AgCs2AlF6 (Fm-3m): calculated and measured properties

Lattice constant a. Calculations give 8.645 Å with DFT (PBEsol) and 8.777 Å with hybrid DFT (HSE06). Measurements give 8.729 Å (cubic elpasolite, high-pressure form).